Computed values

compound	symmetry	functional	result	experimental value
HfTiSO	No. 156	SevenNet-0 (machine-learned potential)	G_Hill 47.02 GPa; isotropic Young's modulus in the Voigt–Reuss–Hill (VRH) scheme 121.9 GPa; elastic tensor component C11 157.7 GPa; elastic tensor component C12 37.46 GPa; elastic tensor component C13 70.01 GPa; elastic tensor component C33 276.8 GPa	-
antifluorite Mg2Sn	-	AM05	G_Hill 26.68 GPa; isotropic Young's modulus in the Voigt–Reuss–Hill (VRH) scheme 66.30 GPa; elastic tensor component C11 73.16 GPa; elastic tensor component C12 27.86 GPa; elastic tensor component C44 29.76 GPa; Hill-averaged Poisson ratio 0.243	shear modulus = 34.2 GPa (Voigt average from measured stiffnesses), C11 = 82.4 GPa, C12 = 20.8 GPa (300 K), C44 = 36.6 GPa
Cd4Hg2S5Te	No. 156	Stillinger-Weber (force field)	G_Hill 30.43 GPa; isotropic Young's modulus in the Voigt–Reuss–Hill (VRH) scheme 78.01 GPa; elastic tensor component C11 101.8 GPa; elastic tensor component C12 37.71 GPa; elastic tensor component C13 37.22 GPa; elastic tensor component C33 108.5 GPa	-
Ni2SeTe	No. 164	PET-OMat-S (machine-learned potential)	G_Hill 23.36 GPa; isotropic Young's modulus in the Voigt–Reuss–Hill (VRH) scheme 65.08 GPa; elastic tensor component C11 142.0 GPa; elastic tensor component C12 92.11 GPa; elastic tensor component C13 76.67 GPa; elastic tensor component C33 139.3 GPa	-
NbAs	No. 109	r2SCAN meta-GGA	G_Hill 94.91 GPa; isotropic Young's modulus in the Voigt–Reuss–Hill (VRH) scheme 240.6 GPa; elastic tensor component C11 290.2 GPa; elastic tensor component C12 143.3 GPa; elastic tensor component C13 115.8 GPa; elastic tensor component C33 236.3 GPa	-
Ta3Se8	R-3	MACE-MPA-0 (machine-learned potential)	G_Hill 23.14 GPa; isotropic Young's modulus in the Voigt–Reuss–Hill (VRH) scheme 56.51 GPa; elastic tensor component C11 64.36 GPa; elastic tensor component C12 24.33 GPa; elastic tensor component C13 19.20 GPa; elastic tensor component C33 51.96 GPa	-
fcc Cu	-	SevenNet-0 (machine-learned potential)	G_Hill 37.86 GPa; isotropic Young's modulus in the Voigt–Reuss–Hill (VRH) scheme 104.4 GPa; elastic tensor component C11 175.9 GPa; elastic tensor component C12 126.6 GPa; elastic tensor component C44 50.52 GPa	shear modulus = 45 GPa (approximate), Young's modulus = 124 GPa (fcc), C11 = 168 GPa (single crystal, 300 K), C12 = 123 GPa (fcc, single crystal, 298 K), C44 = 75.3 GPa (cubic, single crystal, 298 K, adiabatic)
Fe3PdPt3Ni5	No. 47	MACE-MPA-0 (machine-learned potential)	G_Hill 87.80 GPa; isotropic Young's modulus in the Voigt–Reuss–Hill (VRH) scheme 231.1 GPa; Hill-averaged Poisson ratio 0.316; longitudinal sound speed in the polycrystalline material 5.150 km s⁻¹; polycrystalline transverse sound velocity 2.672 km s⁻¹; elastic Debye temperature θD 379.0 K	-
Zn2AsBr	No. 156	PET-OMat-S (machine-learned potential)	G_Hill 7.62 GPa; isotropic Young's modulus in the Voigt–Reuss–Hill (VRH) scheme 19.97 GPa; elastic tensor component C11 70.22 GPa; elastic tensor component C12 37.24 GPa; elastic tensor component C13 3.83 GPa; elastic tensor component C33 8.91 GPa	-
InGa2AlSb4	No. 8	PET-OMAD-S (machine-learned potential)	G_Hill 23.72 GPa; isotropic Young's modulus in the Voigt–Reuss–Hill (VRH) scheme 60.80 GPa; Hill-averaged Poisson ratio 0.281; calculated Vickers hardness (empirical relation) 3.582 GPa; longitudinal sound speed in the polycrystalline material 3.837 km s⁻¹; polycrystalline transverse sound velocity 2.117 km s⁻¹	-
PbSiGe2	P-4m2	DFT-LDA	G_Hill 38.95 GPa; isotropic Young's modulus in the Voigt–Reuss–Hill (VRH) scheme 96.64 GPa; elastic tensor component C11 120.5 GPa; elastic tensor component C12 25.04 GPa; elastic tensor component C13 42.23 GPa; elastic tensor component C33 99.06 GPa	-
NiPtGeSi	Pm	MACE-MPA-0 (machine-learned potential)	G_Hill 59.43 GPa; isotropic Young's modulus in the Voigt–Reuss–Hill (VRH) scheme 157.7 GPa	-